Computed values

Q: What does an optimally tuned hybrid give for monazite-type CaSO₄?
A: The theoretical band gap is 10.29 eV.

Task: estimate the r2SCAN+rVV10 result for body-centered cubic W(110)/La₂Hf₂O₇(110) (remark: this method failed a lab check: work of separation).
Answer: interface separation energy 1.14 J/m²

Task: estimate the r2SCAN+rVV10 with HSE06 band edges result for RbDyS₂(101̄4) on top of Ge(110) (remark: 4f levels left out).
Answer: valence band offset Ev(RbDyS₂) − Ev(Ge) -1.99 eV and conduction band offset Ec(RbDyS₂) − Ec(Ge) 0.480 eV

Q: What does r2SCAN+rVV10 give for K(110)/HfSi(110), coincidence cell 3?
A: The interface separation energy is 0.878 J/m², the shortest nearest-neighbor distance across the interface is 3.30 angstrom and the contact potential difference V_CPD is -1.41 eV.

Q: What does r2SCAN+rVV10 give for LaCd(110)/WO₃(001), coincidence cell 2 (remark: this method failed a lab check: work of separation)?
A: The interface separation energy is 2.69 J/m².

Q: What does r2SCAN+rVV10 give for I-42m Cu2CdSnS4(001) on P4/nmm Bi2OS2(001)?
A: The interface separation energy is 0.502 J/m², the shortest nearest-neighbor distance across the interface is 2.32 angstrom and the interface dipole Δ is 0.572 eV.

Task: estimate the DFT-r2SCAN result for an amorphous SiO₂–HfO₂ dielectric stack incorporating an interlayer of magnesium oxide (remark: a learned potential made the glass).
Answer: threshold voltage shift -0.404 V, added stack thickness Δt 1.50 angstrom and per-cation energy referenced to the corresponding crystalline oxide 0.069 eV

Task: estimate the DFT-r2SCAN result for InTi₄N₃ [P6₃/mmc, #194].
Answer: volume 11.8 Å³/atom